DFT results

an isolated pair of neutral Cl and Te atoms (lowest electronic state found) was studied in scalar-relativistic r2SCAN, where its highest occupied molecular orbital energy at a separation of 0.25 Å equals -2.49 eV, its highest occupied molecular orbital energy at a separation of 0.3 Å equals -3.41 eV, its highest occupied molecular orbital energy at a separation of 0.35 Å equals -2.38 eV, its highest occupied molecular orbital energy at a separation of 0.4 Å equals -1.96 eV, its highest occupied molecular orbital energy at a separation of 0.45 Å equals -2.09 eV and its highest occupied molecular orbital energy at a separation of 0.5 Å equals -3.12 eV.

Within binary-encounter-Bethe (BEB) theory on Hartree-Fock orbitals with an ωB97M-V threshold, gaseous SnFCl (name: chlorofluorotin) is found to have a peak value of the total electron ionisation cross-section Q_ion of 7.55 Å².

Within a mean-field microkinetic model on optB88-vdW//rev-vdW-DF2 (worse than guessing on published processes), Ni2Si thermal ALD (Ni(CO)4 → SiH3N(CH3)2) on Ni-terminated delta-Ni2Si(100) (b < a < c) (doses: 10 Pa for 2 s then 100 Pa for 10 s, with 5 s purges) (remark: this model missed its lab check; growth from the precursor alone may be false; the model has no sink for the precursor's carbon, so any that stays limits growth; saturation is unsure, as dense layers rebuild the surface; unlimited, CVD-like growth from an endless supply of gas, off the film's composition, with solid C favoured) is found to have a net growth per cycle (GPC) of Ni at 100 °C of 1600 atoms/nm², a net growth per cycle (GPC) of Si at 100 °C of 3200 atoms/nm², a net growth per cycle (GPC) of Ni at 200 °C of 100000 atoms/nm², a net growth per cycle (GPC) of Si at 200 °C of 200000 atoms/nm², a net growth per cycle (GPC) of Ni at 300 °C of 170000 atoms/nm² and a net growth per cycle (GPC) of Si at 300 °C of 300000 atoms/nm².

Within LAK + Boltzmann transport with a constant relaxation time, C14 ZrOs2 (DFT-r2SCAN optimised crystal structure) (remark: the same calculation in r2SCAN missed its lab check on Hall coefficients for a constant mean free path) is found to have a weak-field ordinary Hall coefficient at 295 K with the magnetic field along the a axis of 3.06 ×10⁻¹⁰ m³/C, a weak-field ordinary Hall constant at 295 K for a c-axis field (positive if hole-like) of -5.64 ×10⁻¹⁰ m³/C and an ordinary ⟨R_H⟩ (295 K, B → 0, orientation average) of 0.164 ×10⁻¹⁰ m³/C.

the gas-phase reaction [WH5]2 → 2 WH5 was studied in ωB97M(2)//PBE0-D3(BJ) (remark: not checked against measurements; far from the other functionals), where its heat of dissociation at 298 K equals 425.3 kJ mol⁻¹.

the gas-phase dissociative ionization e⁻ + AlCl(OtBu) → Al(OtBu)⁺ + Cl + 2 e⁻ was studied in r2SCAN-D4//ωB97X-D3(BJ) (remark: not checked against measurements), where its 0 K thermochemical threshold energy equals 11.53 eV.

Within PBEsol, In-doped layered hexagonal AlN (16.7% of cation sites, layers held flat) (epitaxial constraint: wurtzite-phase (0001), biaxial strain -1%, single quasirandom configuration, Al40In8N48) (remark: not checked against measurements) is found to have a unit-cell parameter a of 3.147 angstrom and a cell length c of 4.751 angstrom.

Within optB88-vdW on rev-vdW-DF2 geometries, an ordered monolayer of the thiol C12H26S (R-SH → RS* + ½ H2, R = dodecyl) on pristine (111) facet of Pt (areal density 5 nm⁻², 1-molecule supercell) (remark: not checked against measurements) is found to have an energy change per molecule on reaction of the gas with the uncoated surface (negative if energy is released) of -2.67 eV.

CHCCHCCF2(ads) → CCCHCCF2(ads) + H(ads) on Al-terminated θ-phase CuAl2(001) was studied in rev-vdW-DF2, where its C-H bond length in the transition state (breaking bond) equals 2.00 angstrom, its imaginary frequency of the transition state (magnitude, rigid slab) equals 628 cm-1, its net adsorbate charge at the transition state from Bader analysis equals -4.17 e and its ΔE_ZPE‡ for the forward reaction equals -0.21 eV.

Within ωB97M-V//ωB97X-D3(BJ), gaseous AuMe(CO) (name: carbonyl(methyl)gold) is found to have an E(cation, optimized) − E(cation, neutral geometry) of -0.25 eV.

Within harmonic transition-state theory on optB88-vdW//rev-vdW-DF2, the reaction Ni(EtCp)2* → Ni(cyclo[C(CHCH3)CHCHCHCH])(EtCp)* + H* on Ni(111) (remark: the same calculation in rev-vdW-DF2 missed its lab check on barriers) is found to have a log10 k_fwd (s⁻¹) at 200 °C of 8.2, a log10 k_fwd (s⁻¹) at 300 °C of 9.1, a log10 k_fwd (s⁻¹) at 400 °C of 9.7, a common logarithm of the rate constant of the back reaction in s⁻¹ per site, at 300 °C and unit coverages of -4.4 and a log10 of the reactive sticking coefficient at 300 °C of 0.0.

Within PBE0-D3(BJ)//ωB97X-D3(BJ), the gas-phase dissociative ionization e⁻ + PhCHO → C7H5O (SMILES O=[C]c1ccccc1) + H⁺ + 2 e⁻ (parent molecule: benzaldehyde) is found to have a 0 K thermochemical threshold energy of 17.37 eV.

a polar Pca2_1 Hf0.5Zr0.5O2(001) slab between the (110) faces of two molybdenum electrodes shorted together (8 cation layers thick, ordered alloy, bcc Mo strained to match the film, abrupt single-domain model, polarization referenced to cubic fluorite, 1/2 F added per outermost cation at the top interface) was studied in r2SCAN+rVV10 (remark: not checked against measurements; such voltages were far off in lab checks, mostly with the wrong sign), where its built-in potential V_bi (n-type Schottky barrier at the top electrode minus that at the bottom, at D = 0) equals -0.01 V.

the fourth transition state in the aqueous cleavage of the Si-O bond of SiF3-OSi(OH)3 (a cluster model of SiO2) by NH2O⁻ (3 further explicit waters, etchant at 1 mol/L, associative path; at this point: Si-O breaks and H transfer) was studied in ωB97M-V/SMD//B3LYP-D4, where its WBI(Si–O_leaving) equals 0.16, its intrinsic atomic orbital partial charge on the central silicon atom equals 1.95 e and its IAO charge on the leaving O equals -0.90 e.

Within HSE06, phosphorus replacing a dangling-bond silicon atom back-bonded to three carbon atoms close to the interface of SiO2 with the polar surfaces of 4H-SiC (at a depth of 0.8 Å in 4H-SiC, measured from interface 1 between its Si face (0001) and SiO2) (remark: one site in one model; not checked against measurements) is found to have a passivation reaction energy (negative if exothermic) exchanging atoms with black P and Si (Fermi level at mid-gap of 4H-SiC) of -0.07 eV.

Randomly placed Mo atoms on Ta sites in TaC [Fm-3m] (2.9 per 100 lattice sites, or 6% of the Ta sites, atoms at rest, averaged over directions) was studied in r2SCAN + Kubo-Greenwood on PBEsol geometries (remark: not checked against measurements), where its ρ_0 equals 14.4 uOhm cm and its concentration-normalised residual resistivity of the defects equals 5.0 μΩ cm per % of sites.